DFT results

1. rhombohedral Ga2In2N3As in R3m, No. 160: PET-OMat-S (machine-learned potential) wavenumber of the lowest-lying optical phonon at the Brillouin zone centre (negative if imaginary) 31.38 cm-1